## tetragonal Zr₄Ru (I4/m)
phonons alone in r²SCAN, at 300 K results
mean free path of electrons at 300 K in r2SCAN, with any correction for spin-orbit coupling: 2.2 nm
phonon-limited resistivity at 300 K in r2SCAN, with any correction for spin-orbit coupling: 57.76 μΩ cm

## monoclinic Zr₂Nb₂C₃ (C2/m)
phonons alone in r²SCAN, at 300 K results
mean free path of electrons at 300 K in r2SCAN, with any correction for spin-orbit coupling: 9.4 nm
phonon-limited resistivity at 300 K: 20.34 μΩ cm

## tetragonal HfPdCu (I4mm)
the Boltzmann equation for a metal (on r²SCAN's electron-phonon coupling, with PBEsol's spin-orbit correction) results
mean free path of electrons at 300 K in r2SCAN, with any correction for spin-orbit coupling: 10.9 nm
phonon-limited resistivity at 300 K: 16.98 μΩ cm
resistivity at 300 K of a square wire 8 nm wide in r2SCAN, with any correction for spin-orbit coupling: 29.2 μΩ cm
Drude lifetime of the electrons at 300 K in r2SCAN, with any correction for spin-orbit coupling: 14.9 fs
ratio of the highest to the lowest resistivity by direction in r2SCAN, with any correction for spin-orbit coupling: 1.13
phonon-limited resistivity at 300 K along the best direction in r2SCAN, with any correction for spin-orbit coupling: 16.31 μΩ cm

## trigonal Dy₂ZrN₃ (P3̄m1)
phonons alone in r²SCAN, at 300 K results
mean free path of electrons at 300 K in r2SCAN, with any correction for spin-orbit coupling: 9.1 nm
phonon-limited resistivity at 300 K in r2SCAN, with any correction for spin-orbit coupling: 19.80 μΩ cm

## HfZr3C4 (Pm-3m)
the Boltzmann equation for a metal (on r²SCAN's electron-phonon coupling, with PBEsol's spin-orbit correction) results
mean free path of electrons at 300 K in r2SCAN, with any correction for spin-orbit coupling: 24.0 nm
phonon-limited resistivity at 300 K in r2SCAN, with any correction for spin-orbit coupling: 16.53 μΩ cm
resistivity at 300 K of a square wire 8 nm wide in r2SCAN, with any correction for spin-orbit coupling: 45.0 μΩ cm
Drude lifetime of the electrons at 300 K in r2SCAN, with any correction for spin-orbit coupling: 31.7 fs
ratio of the highest to the lowest resistivity by direction in r2SCAN, with any correction for spin-orbit coupling: 1.00
phonon-limited resistivity at 300 K along the best direction in r2SCAN, with any correction for spin-orbit coupling: 16.53 μΩ cm

## tetragonal ordered PdIn₀.₅Al₀.₅ (P4/mmm)
phonons alone in r²SCAN, at 300 K results
mean free path of electrons at 300 K in r2SCAN, with any correction for spin-orbit coupling: 12.5 nm
phonon-limited resistivity at 300 K in r2SCAN, with any correction for spin-orbit coupling: 8.56 μΩ cm

## tetragonal Ti₂TaGe₂ (P4/mbm)
the Boltzmann equation for a metal (on r²SCAN's electron-phonon coupling, with PBEsol's spin-orbit correction) results
mean free path of electrons at 300 K in r2SCAN, with any correction for spin-orbit coupling: 8.1 nm
phonon-limited resistivity at 300 K in r2SCAN, with any correction for spin-orbit coupling: 24.73 μΩ cm
resistivity at 300 K of a square wire 8 nm wide in r2SCAN, with any correction for spin-orbit coupling: 36.9 μΩ cm
Drude lifetime of the electrons at 300 K: 17.9 fs
ratio of the highest to the lowest resistivity by direction in r2SCAN, with any correction for spin-orbit coupling: 1.48
phonon-limited resistivity at 300 K along the best direction in r2SCAN, with any correction for spin-orbit coupling: 19.39 μΩ cm

## rhombohedral ordered Hf₀.₅Ti₀.₅C (R3̄m)
the Boltzmann equation for a metal (on r²SCAN's electron-phonon coupling, with PBEsol's spin-orbit correction) results
mean free path of electrons at 300 K in r2SCAN, with any correction for spin-orbit coupling: 20.7 nm
phonon-limited resistivity at 300 K: 14.86 μΩ cm
resistivity at 300 K of a square wire 8 nm wide in r2SCAN, with any correction for spin-orbit coupling: 49.4 μΩ cm
Drude lifetime of the electrons at 300 K in r2SCAN, with any correction for spin-orbit coupling: 25.1 fs
ratio of the highest to the lowest resistivity by direction in r2SCAN, with any correction for spin-orbit coupling: 1.07
phonon-limited resistivity at 300 K along the best direction in r2SCAN, with any correction for spin-orbit coupling: 14.24 μΩ cm

## Cu3Au-type TiIr₃
the Boltzmann equation for a metal (on r²SCAN's electron-phonon coupling, with PBEsol's spin-orbit correction) results
mean free path of electrons at 300 K in r2SCAN, with any correction for spin-orbit coupling: 7.2 nm
phonon-limited resistivity at 300 K in r2SCAN, with any correction for spin-orbit coupling: 14.54 μΩ cm
resistivity at 300 K of a square wire 8 nm wide in r2SCAN, with any correction for spin-orbit coupling: 25.8 μΩ cm
Drude lifetime of the electrons at 300 K in r2SCAN, with any correction for spin-orbit coupling: 11.0 fs
ratio of the highest to the lowest resistivity by direction in r2SCAN, with any correction for spin-orbit coupling: 1.00
phonon-limited resistivity at 300 K along the best direction in r2SCAN, with any correction for spin-orbit coupling: 14.54 μΩ cm

## orthorhombic Pd₈GaGe₂ (Immm)
phonons alone in r²SCAN, at 300 K results
mean free path of electrons at 300 K in r2SCAN, with any correction for spin-orbit coupling: 10.3 nm
phonon-limited resistivity at 300 K: 16.55 μΩ cm

## monoclinic Sc₅SiTe₅ (C2/m)
the Boltzmann equation for a metal (on r²SCAN's electron-phonon coupling, with PBEsol's spin-orbit correction) results
mean free path of electrons at 300 K in r2SCAN, with any correction for spin-orbit coupling: 10.0 nm
phonon-limited resistivity at 300 K: 38.49 μΩ cm
resistivity at 300 K of a square wire 8 nm wide in r2SCAN, with any correction for spin-orbit coupling: 55.7 μΩ cm
Drude lifetime of the electrons at 300 K in r2SCAN, with any correction for spin-orbit coupling: 20.3 fs
ratio of the highest to the lowest resistivity by direction in r2SCAN, with any correction for spin-orbit coupling: 1.24
phonon-limited resistivity at 300 K along the best direction in r2SCAN, with any correction for spin-orbit coupling: 34.52 μΩ cm

## tetragonal Ti₅Re₄Al (P4/mmm)
the Boltzmann equation for a metal (on r²SCAN's electron-phonon coupling, with PBEsol's spin-orbit correction) results
mean free path of electrons at 300 K in r2SCAN, with any correction for spin-orbit coupling: 7.6 nm
phonon-limited resistivity at 300 K: 18.60 μΩ cm
resistivity at 300 K of a square wire 8 nm wide in r2SCAN, with any correction for spin-orbit coupling: 25.1 μΩ cm
Drude lifetime of the electrons at 300 K in r2SCAN, with any correction for spin-orbit coupling: 13.9 fs
ratio of the highest to the lowest resistivity by direction in r2SCAN, with any correction for spin-orbit coupling: 4.82
phonon-limited resistivity at 300 K along the best direction in r2SCAN, with any correction for spin-orbit coupling: 13.68 μΩ cm

## Li4Pd3Cu2 (P-1)
phonons alone in r²SCAN, at 300 K results
mean free path of electrons at 300 K in r2SCAN, with any correction for spin-orbit coupling: 21.2 nm
phonon-limited resistivity at 300 K in r2SCAN, with any correction for spin-orbit coupling: 7.71 μΩ cm

## orthorhombic Sc₃Mg₄Al (Immm)
phonons alone in r²SCAN, at 300 K results
mean free path of electrons at 300 K in r2SCAN, with any correction for spin-orbit coupling: 7.2 nm
phonon-limited resistivity at 300 K in r2SCAN, with any correction for spin-orbit coupling: 27.84 μΩ cm

## orthorhombic Zr₃GaN (Cmcm)
phonons alone in r²SCAN, at 300 K results
mean free path of electrons at 300 K in r2SCAN, with any correction for spin-orbit coupling: 4.7 nm
phonon-limited resistivity at 300 K: 33.33 μΩ cm

## rhombohedral TlSn₄Se₈ (R3̄m)
the Boltzmann equation for a metal (on r²SCAN's electron-phonon coupling, with PBEsol's spin-orbit correction) results
mean free path of electrons at 300 K in r2SCAN, with any correction for spin-orbit coupling: 2.9 nm
phonon-limited resistivity at 300 K in r2SCAN, with any correction for spin-orbit coupling: 189.27 μΩ cm
resistivity at 300 K of a square wire 8 nm wide in r2SCAN, with any correction for spin-orbit coupling: 163.9 μΩ cm
Drude lifetime of the electrons at 300 K: 5.54 fs
ratio of the highest to the lowest resistivity by direction in r2SCAN, with any correction for spin-orbit coupling: 7.37
phonon-limited resistivity at 300 K along the best direction in r2SCAN, with any correction for spin-orbit coupling: 134.74 μΩ cm

## tetragonal CaGaN (P4/nmm)
phonons alone in r²SCAN, at 300 K results
mean free path of electrons at 300 K in r2SCAN, with any correction for spin-orbit coupling: 17.8 nm
phonon-limited resistivity at 300 K: 14.10 μΩ cm

## orthorhombic Er₂CuS (Cmcm)
phonons alone in r²SCAN, at 300 K results
mean free path of electrons at 300 K in r2SCAN, with any correction for spin-orbit coupling: 6.2 nm
phonon-limited resistivity at 300 K: 33.98 μΩ cm

## cubic Na₃Pd₄Ge₄ (I4̄3m)
phonons alone in r²SCAN, at 300 K results
mean free path of electrons at 300 K in r2SCAN, with any correction for spin-orbit coupling: 8.0 nm
phonon-limited resistivity at 300 K in r2SCAN, with any correction for spin-orbit coupling: 27.12 μΩ cm

## cubic RuAuBe₂ (Fm3̄m)
the Boltzmann equation for a metal (on r²SCAN's electron-phonon coupling, with PBEsol's spin-orbit correction) results
mean free path of electrons at 300 K in r2SCAN, with any correction for spin-orbit coupling: 23.2 nm
phonon-limited resistivity at 300 K: 4.52 μΩ cm
resistivity at 300 K of a square wire 8 nm wide in r2SCAN, with any correction for spin-orbit coupling: 16.1 μΩ cm
Drude lifetime of the electrons at 300 K in r2SCAN, with any correction for spin-orbit coupling: 26.2 fs
ratio of the highest to the lowest resistivity by direction in r2SCAN, with any correction for spin-orbit coupling: 1.00
phonon-limited resistivity at 300 K along the best direction in r2SCAN, with any correction for spin-orbit coupling: 4.52 μΩ cm

## cubic MgIn₅O₈ (F4̄3m)
phonons alone in r²SCAN, at 300 K results
mean free path of electrons at 300 K in r2SCAN, with any correction for spin-orbit coupling: 11.0 nm
phonon-limited resistivity at 300 K: 42.37 μΩ cm

## orthorhombic CuSbSe (Pmn2₁)
the Boltzmann equation for a metal (on r²SCAN's electron-phonon coupling, with PBEsol's spin-orbit correction) results
mean free path of electrons at 300 K in r2SCAN, with any correction for spin-orbit coupling: 4.8 nm
phonon-limited resistivity at 300 K in r2SCAN, with any correction for spin-orbit coupling: 51.66 μΩ cm
resistivity at 300 K of a square wire 8 nm wide in r2SCAN, with any correction for spin-orbit coupling: 56.0 μΩ cm
Drude lifetime of the electrons at 300 K in r2SCAN, with any correction for spin-orbit coupling: 6.4 fs
ratio of the highest to the lowest resistivity by direction: 2.19
phonon-limited resistivity at 300 K along the best direction: 42.28 μΩ cm

## Zr2NbC2 (C2/m)
phonons alone in r²SCAN, at 300 K results
mean free path of electrons at 300 K in r2SCAN, with any correction for spin-orbit coupling: 5.1 nm
phonon-limited resistivity at 300 K: 40.40 μΩ cm

## ZrGe (Pnma)
phonons alone in r²SCAN, at 300 K results
mean free path of electrons at 300 K in r2SCAN, with any correction for spin-orbit coupling: 17.6 nm
phonon-limited resistivity at 300 K in r2SCAN, with any correction for spin-orbit coupling: 26.78 μΩ cm

## monoclinic Sc₆Se₂S₃ (C2/m)
phonons alone in r²SCAN, at 300 K results
mean free path of electrons at 300 K in r2SCAN, with any correction for spin-orbit coupling: 5.2 nm
phonon-limited resistivity at 300 K: 58.43 μΩ cm

## monoclinic Sc₃Te₂Se₂ (C2/m)
the Boltzmann equation for a metal (on r²SCAN's electron-phonon coupling, with PBEsol's spin-orbit correction) results
mean free path of electrons at 300 K in r2SCAN, with any correction for spin-orbit coupling: 8.0 nm
phonon-limited resistivity at 300 K in r2SCAN, with any correction for spin-orbit coupling: 39.70 μΩ cm
resistivity at 300 K of a square wire 8 nm wide in r2SCAN, with any correction for spin-orbit coupling: 52.9 μΩ cm
Drude lifetime of the electrons at 300 K in r2SCAN, with any correction for spin-orbit coupling: 15.0 fs
ratio of the highest to the lowest resistivity by direction: 1.80
phonon-limited resistivity at 300 K along the best direction: 30.85 μΩ cm

## rhombohedral V₃Mo₃Si₂ (R32)
phonons alone in r²SCAN, at 300 K results
mean free path of electrons at 300 K in r2SCAN, with any correction for spin-orbit coupling: 5.0 nm
phonon-limited resistivity at 300 K in r2SCAN, with any correction for spin-orbit coupling: 39.86 μΩ cm

## orthorhombic ScTi₂N₃ (Immm)
phonons alone in r²SCAN, at 300 K results
mean free path of electrons at 300 K in r2SCAN, with any correction for spin-orbit coupling: 5.0 nm
phonon-limited resistivity at 300 K: 18.81 μΩ cm

## tetragonal La₃HfPd₁₂ (P4/mmm)
the Boltzmann equation for a metal (on r²SCAN's electron-phonon coupling, with PBEsol's spin-orbit correction) results
mean free path of electrons at 300 K in r2SCAN, with any correction for spin-orbit coupling: 24.4 nm
phonon-limited resistivity at 300 K: 11.03 μΩ cm
resistivity at 300 K of a square wire 8 nm wide in r2SCAN, with any correction for spin-orbit coupling: 19.2 μΩ cm
Drude lifetime of the electrons at 300 K in r2SCAN, with any correction for spin-orbit coupling: 32.2 fs
ratio of the highest to the lowest resistivity by direction in r2SCAN, with any correction for spin-orbit coupling: 1.11
phonon-limited resistivity at 300 K along the best direction in r2SCAN, with any correction for spin-orbit coupling: 10.67 μΩ cm

## tetragonal Sc₄TaRu₅ (P4/mmm)
the Boltzmann equation for a metal (on r²SCAN's electron-phonon coupling, with PBEsol's spin-orbit correction) results
mean free path of electrons at 300 K in r2SCAN, with any correction for spin-orbit coupling: 15.8 nm
phonon-limited resistivity at 300 K in r2SCAN, with any correction for spin-orbit coupling: 7.40 μΩ cm
resistivity at 300 K of a square wire 8 nm wide in r2SCAN, with any correction for spin-orbit coupling: 12.9 μΩ cm
Drude lifetime of the electrons at 300 K in r2SCAN, with any correction for spin-orbit coupling: 20.5 fs
ratio of the highest to the lowest resistivity by direction: 1.38
phonon-limited resistivity at 300 K along the best direction: 6.72 μΩ cm

## TaV2C (Cmcm)
the Boltzmann equation for a metal (on r²SCAN's electron-phonon coupling, with PBEsol's spin-orbit correction) results
mean free path of electrons at 300 K in r2SCAN, with any correction for spin-orbit coupling: 10.4 nm
phonon-limited resistivity at 300 K: 15.22 μΩ cm
resistivity at 300 K of a square wire 8 nm wide in r2SCAN, with any correction for spin-orbit coupling: 35.0 μΩ cm
Drude lifetime of the electrons at 300 K in r2SCAN, with any correction for spin-orbit coupling: 21.1 fs
ratio of the highest to the lowest resistivity by direction in r2SCAN, with any correction for spin-orbit coupling: 1.05
phonon-limited resistivity at 300 K along the best direction in r2SCAN, with any correction for spin-orbit coupling: 14.83 μΩ cm

## tetragonal CaMg₈Pd₄ (I4/mmm)
phonons alone in r²SCAN, at 300 K results
mean free path of electrons at 300 K in r2SCAN, with any correction for spin-orbit coupling: 15.7 nm
phonon-limited resistivity at 300 K: 8.71 μΩ cm